## X2-Sc$_2$SiO$_5$ [C2/c], at a temperature of 300 K
DFT-r2SCAN results
frequency below which heat is carried in 100 nm grains (50%): 82 cm-1
frequency below which heat is carried in 100 nm grains (90%): 314 cm-1

## monoclinic Ba$_2$MgGa$_2$P$_4$ [C2/m], at a temperature of 300 K
DFT-r2SCAN results
frequency below which heat is carried in 100 nm grains (50%): 57 cm-1
frequency below which heat is carried in 100 nm grains (90%): 190 cm-1

## trigonal InGeTe$_3$ [P$\bar{3}$1m], at a temperature of 600 K
r2SCAN+rVV10 results
frequency below which heat is carried in 100 nm grains (50%): 32 cm-1
frequency below which heat is carried in 100 nm grains (90%): 61 cm-1

## monoclinic InAsS [P2$_1$/m], at a temperature of 300 K
r2SCAN+rVV10 results
frequency below which heat is carried in 100 nm grains (50%): 76 cm-1
frequency below which heat is carried in 100 nm grains (90%): 190 cm-1

## monoclinic Cu$_2$CdGeTe$_3$S [Cm], at a temperature of 300 K
r2SCAN+rVV10 results
frequency below which heat is carried in 100 nm grains (50%): 38 cm-1
frequency below which heat is carried in 100 nm grains (90%): 87 cm-1

## orthorhombic Li$_2$SiO$_3$ [Cmc2$_1$], at a temperature of 600 K
DFT-r2SCAN results
frequency below which heat is carried in 100 nm grains (50%): 122 cm-1
frequency below which heat is carried in 100 nm grains (90%): 416 cm-1

## monoclinic AgAlP$_2$S$_6$ [C2], at a temperature of 300 K
r2SCAN+rVV10 results
frequency below which heat is carried in 100 nm grains (50%): 50 cm-1
frequency below which heat is carried in 100 nm grains (90%): 226 cm-1

## rhombohedral MnSc$_2$HfS$_6$ [R3], at a temperature of 300 K
DFT-r2SCAN results
frequency below which heat is carried in 100 nm grains (50%): 56 cm-1
frequency below which heat is carried in 100 nm grains (90%): 206 cm-1

## tetragonal RbMg$_4$Sb$_3$ [P4/mmm], at a temperature of 300 K
r2SCAN+rVV10 results
frequency below which heat is carried in 100 nm grains (50%): 63 cm-1
frequency below which heat is carried in 100 nm grains (90%): 237 cm-1

## Rb2CuBr2Cl2 [Cmce], at 300 K
r2SCAN+rVV10 results
frequency below which heat is carried in 100 nm grains (50%): 34 cm-1
frequency below which heat is carried in 100 nm grains (90%): 73 cm-1

## triclinic Pd$_3$(AsO$_4$)$_2$ [P$\bar{1}$], at a temperature of 600 K
DFT-r2SCAN results
frequency below which heat is carried in 100 nm grains (50%): 61 cm-1
frequency below which heat is carried in 100 nm grains (90%): 166 cm-1

## orthorhombic La$_3$FeO$_6$ [Cmc2$_1$], at a temperature of 600 K
r2SCAN+U results
frequency below which heat is carried in 100 nm grains (50%): 52 cm-1
frequency below which heat is carried in 100 nm grains (90%): 192 cm-1

## tetragonal Al$_2$TeSe$_2$ [I4$_1$md], at a temperature of 600 K
r2SCAN+rVV10 results
frequency below which heat is carried in 100 nm grains (50%): 37 cm-1
frequency below which heat is carried in 100 nm grains (90%): 139 cm-1

## La2O3 [R-3c], at 600 K
DFT-r2SCAN results
frequency below which heat is carried in 100 nm grains (50%): 61 cm-1
frequency below which heat is carried in 100 nm grains (90%): 160 cm-1

## tetragonal MgCdS$_2$ [I$\bar{4}$2d], at a temperature of 300 K
DFT-r2SCAN results
frequency below which heat is carried in 100 nm grains (50%): 47 cm-1
frequency below which heat is carried in 100 nm grains (90%): 152 cm-1

## Y2MoO6 [C2/c], at 300 K
DFT-r2SCAN results
frequency below which heat is carried in 100 nm grains (50%): 72 cm-1
frequency below which heat is carried in 100 nm grains (90%): 251 cm-1